Crystal & Case & Method & Remark & Result \\
\hline
AlHCl2(a) → AlCl2(a) + H(a) on NiAl(110)-Al/Ni & - & RPBE//rev-vdW-DF2 & this method puts whole depositions too far uphill & ΔE of reaction with adsorbates at infinite separation -0.13 eV \\
fluorinated wurtzite ZnO(10-10), with 11.9 F per nm² & band of the antisymmetric Zn-O stretch of O bonded to four Zn (mixed with the skeletal bend at Zn bonded to two F and two O; skeletal bend at Zn bonded to F and three O; 8 modes per cell), 1.3 nm² cell & GGA-PBEsol & not checked against measurements; rough, from few k-points & in-plane IR intensity per cell (x + y) 1200 km/mol \\
Si dangling bond (three C back bonds) near the interface of SiO$_2$ with the polar faces of 4H-SiC & 0.8 Å into the 4H-SiC from interface 1, the Si face, (0001), of 4H-SiC against SiO2, total charge -1, reaction: Si-H + H in a bond of the channel → bare Si + H2 & r²SCAN & one path at one site in one model; the bonds that change differ from those named; an end point may not be fully relaxed; more than one step, with one saddle converged; the path dips below its end; the same calculation in HSE06 missed its lab check & E$_{TS}$ − E$_{FS}$ 0.98 eV \\
reaction Al(CH3CH(CH2)CH3)(Me-amd)* → Al(Me-amd)* + CH3CH(CH2)CH3* on Al-terminated RuAl(100) & Me-amd: N,N'-dimethylacetamidinate & r2SCAN+rVV10//rev-vdW-DF2 & the same calculation in rev-vdW-DF2 missed its lab check; the barrier may be far too high, as the path may not begin at the reactant's lowest pose & barrier height from the adsorbed reactant to the transition state 1.14 eV \\
a-HfO$_2$ (6.7 OH/nm²) & C atom (bonded to 2 O and C, and to O of the surface) of intact adsorbed CF3COOH, coverage 0.84 × 10¹⁴ cm⁻² & HSE06 ΔSCF on r2SCAN+rVV10 geometries & not checked against measurements; one small patch, and a learned potential made the glass; at best metastable, as a reacted form is lower; a bond of the surface opens & C 1s core-level shift with respect to C bound to 2 O and another C in gaseous CF$_3$COOH -2.39 eV \\
the reaction Al(CH3)F2* → AlF2* + CH3* on Rh(211) & - & optB88-vdW//rev-vdW-DF2 & the same calculation in rev-vdW-DF2 missed its lab check & barrier height from the adsorbed reactant to the transition state 0.01 eV; transition-state energy relative to the gas-phase reactant -1.85 eV \\
regular O atom near the a-Al$_2$O$_3$/a-In$_3$GaZn$_2$O$_8$ interface & 3.2 Å into the amorphous Al2O3 from interface 2, total charge +1, reaction: O-H → H on another O, sought towards the channel's middle & r²SCAN & one path at one site in one model; the bonds that change differ from those named; not checked against measurements & forward activation energy 1.01 eV \\
solid Sn3(Me)6S3 & crystallizing as discrete molecules in P43212, with Z = 4 for the primitive cell & rev-vdW-DF2 & - & average Sn-S bond distance 2.463 angstrom; average Sn-C bond distance 2.162 angstrom; shortest intermolecular S···H distance 2.75 angstrom; shortest H···H contact between neighboring molecules 2.16 angstrom; shortest intermolecular S···C distance 3.45 angstrom; shortest intermolecular Sn···S distance 3.39 angstrom \\
methyl-functionalized amorphous SiO$_2$ (model of SiOCH) with 2.8 Si-CH$_3$/nm² and 1.4 OH/nm² & reaction O-H* + Ru(EtCp)2 → O-Ru(EtCp)* + EtCpH (Ru(EtCp)2 = bis(ethylcyclopentadienyl)ruthenium) at a full inhibitor layer of tris(dimethylamino)(methyl)silane (bound by SiMe(NMe2)3 + H* → SiC5H15N2* + C2H7N; 0.7 per nm²), 1.45 nm² supercell, gas pressure 10 Pa & transition-state theory on HSE06-D3(BJ)//r2SCAN+rVV10 & not checked against measurements; one patch of a glass that a learned potential made; the slab may have a lower form; with estimated vibrations & log10 of the site-normalized net reaction rate in s⁻¹ at 150 °C, with competing channels neglected -24.8; log10 of the site-normalized net reaction rate in s⁻¹ at 250 °C, with competing channels neglected -19.3; log10 of the site-normalized net reaction rate in s⁻¹ at 350 °C, with competing channels neglected -16.0 \\
a-Si$_3$N$_4$ with 4.3 NH$_2$/nm² and 4.3 NH/nm² & MoO2Cl2 adsorbed on a full inhibitor layer of hexafluoroacetylacetone (enol) (bound by Hhfac + NH2* → C5HO2F6* + NH3; 1.7 per nm²), less one molecule per cell,, 1.16 nm² supercell, gas pressure 10 Pa & transition-state theory on r2SCAN+rVV10 & not checked against measurements; one patch of a glass that a learned potential made; the slab has a lower form; with estimated vibrations & base-10 logarithm of the equilibrium fractional coverage of the intact adsorbate at 400 °C, without reactions -5.2 \\
Ta(CH3)3Cl2* + AlCl3* → Ta(CH3)3Cl* + AlCl4* step on the (110) surface of Al3Ta with Al termination & - & harmonic transition-state theory on optB88-vdW//rev-vdW-DF2 & the same calculation in rev-vdW-DF2 missed its lab check on barriers; the barrier may be too low, as DFT didn't follow the whole path & lg(k$_{rev}$/s⁻¹) at 300 °C, site-normalised, unit coverages -2.3 \\
atomic chlorine overlayer on ZrSi$_2$(021) (Si termination, c < a < b) & A = 0.92 nm² & rev-vdW-DF2 & the surface itself rearranges & work function Φ at 8.7 nm⁻² 5.08 eV; mean Bader charge per adsorbate at 8.7 per nm² -0.70 e \\
CuInP2S6-type monolayer of CuInP2Se6 at the transition state of uniform reversal with its dipole like the polar form's & the polar form is taken with its dipole pointing up, in an applied vertical field D/ε0, positive upward, atoms held fixed & r2SCAN+rVV10 & not checked against measurements & energy relative to its polar form at 2 V/nm 130.26 meV per 10-atom cell \\
reaction Ti(N(CH3)2)2Cl2* + H* → Ti(N(CH3)2)Cl2* + HN(CH3)2* on Si-terminated C54-TiSi2(111) & - & rev-vdW-DF2 & this method puts whole depositions too far uphill & ΔE of reaction with adsorbates at infinite separation 0.19 eV \\
Co substituting for Pt in free-standing monolayer 1T-PtSe$_2$ & - & HSE & a hybrid suits the metal reservoir poorly; not checked against measurements & formation energy when neutral (from hcp Co and fcc Pt) 1.07 eV \\
isolated system of one neutral titanium atom and one neutral nickel atom & lowest-lying state found, unrestricted orbitals & scalar-relativistic r2SCAN & - & ⟨S²⟩ at 0.2 Å 6.02; ⟨S²⟩ at 0.25 Å 0.63; ⟨S²⟩ at 0.3 Å 0.69; ⟨S²⟩ at 0.35 Å 0.54; ⟨S²⟩ at 0.4 Å 0.00; ⟨S²⟩ at 0.45 Å 2.02 \\
Cl-terminated Si(100)-(2×1) (one Cl per dimer atom) & one impact of a neutral 5 eV Cl atom, incident along the normal, aimed at a point 0.1 Å from the highest Si atom, on a line that passes 0.75 Å from Cl 1.9 Å above the top and 0.10 Å from Si at the top, slab at 0 K, at the moment of the greatest force on the projectile & RPBE on r2SCAN geometries & not checked against measurements; one trajectory, not a mean & potential energy with respect to the substrate at rest and the projectile at infinite separation 2.40 eV \\
interstitially incorporated N$_2$ molecule in amorphous indium-gallium oxide (In:Ga molar ratio of 1:1) & at a site beside a void where it rests at charge 0 as an N2 molecule, with N bonded to In at 2.44 Å, and N bonded to In at 2.47 Å, Fermi level at the conduction band minimum, against N2 gas & HISS & a learned potential made the glass; not checked against measurements; without dispersion; one site in one model; includes a lasting rearrangement of the glass & formation energy at charge 0 2.28 eV \\
CH$_3$C(O)O* → CH$_2$C(O)O* + H* on Ru(10$\bar{1}$5) & - & optB88-vdW//rev-vdW-DF2 & the same calculation in rev-vdW-DF2 missed its lab check & barrier height from the adsorbed reactant to the transition state 1.09 eV \\
ionizing collision of an electron with a free TiF$_3$Cl molecule producing TiF$_3$ + Cl⁺ + 2e & - & B2GP-PLYP-D3(BJ)//ωB97X-D3(BJ) & not checked against measurements & E$_{th}$ (thermochemical, 0 K) 16.95 eV \\
gaseous TaCl5(NCMe) & name: (acetonitrile)pentachlorotantalum & ωB97M-V//ωB97X-D3(BJ) & not checked against measurements & adiabatic IE 9.39 eV; vertical electron affinity 1.91 eV; adiabatic electron affinity (EA_a) 2.25 eV; VDE (anion) 2.54 eV \\
hydrogen-passivated (2×1) reconstruction of the silicon (001) surface, outside the reaction site & reaction SiH3CH3(g) → SiH3* + CH3* (dissociative adsorption) at neighbouring atoms of two dimers in one row (bare Ge and bare Ge), surface supercell of 2.36 nm² & transition-state theory on RPBE//r2SCAN+rVV10 & r2SCAN+rVV10 missed its lab check on barriers & log10 of the rate in s⁻¹ per unoccupied site for gas-phase reactant at 1 Torr crossing the barrier at 400 °C -9.0; log10 of the rate in s⁻¹ per unoccupied site for gas-phase reactant at 1 Torr crossing the barrier at 600 °C -6.5; log10 of the rate in s⁻¹ per unoccupied site for gas-phase reactant at 1 Torr crossing the barrier at 800 °C -4.9; log10 of the rate in s⁻¹ per unoccupied site for gas-phase reactant at 1 Torr crossing the barrier at 1000 °C -3.8 \\
gaseous Si(NHSiMe3)⁺ & singlet, cation of: (trimethylsilylamido)silicon & ωB97X-D3(BJ) & - & zero-point energy 3.479 eV \\
the gas-phase protolysis Ti(N(CH3)2)4 + HCl → Ti(N(CH3)2)3Cl + HN(CH3)2 & - & collision theory for hard spheres 5 Å across & not checked against measurements; no saddle was found, and the real rate may be far lower; a second search found a slower path, over a saddle & common logarithm of an upper bound on the second-order rate coefficient in cm³ molecule⁻¹ s⁻¹ at 100 °C in the infinite-pressure limit -9.4; common logarithm of an upper bound on the second-order rate coefficient in cm³ molecule⁻¹ s⁻¹ at 200 °C in the infinite-pressure limit -9.4; common logarithm of an upper bound on the second-order rate coefficient in cm³ molecule⁻¹ s⁻¹ at 300 °C in the infinite-pressure limit -9.3; common logarithm of an upper bound on the second-order rate coefficient in cm³ molecule⁻¹ s⁻¹ at 400 °C in the infinite-pressure limit -9.3 \\